formula, space group, theory, result
NaPdZr2F11, C2/m, DFT (r2SCAN), conduction-band density-of-states effective mass 22 m_e; effective density of states at the conduction band edge at room temperature 2.6e+21 cm^-3; E(next same-spin CB) − E(lowest CB) 0.03 eV; hole density-of-states effective mass 20 m_e; effective density of states for holes at room temperature 2.3e+21 cm^-3; valence-band separation Ev1 − Ev2 within the VBM spin channel 0.06 eV
trigonal SnMgTeO6, "P-31c, #163", DFT (r2SCAN), conduction-band density-of-states effective mass 0.29 m_e; effective density of states at the conduction band edge at room temperature 4e+18 cm^-3; energy difference between the first and second conduction bands 2.31 eV; effective mass of holes 6.7 m_e; hole density-of-states effective mass 16 m_e; effective density of states for holes at room temperature 1.7e+21 cm^-3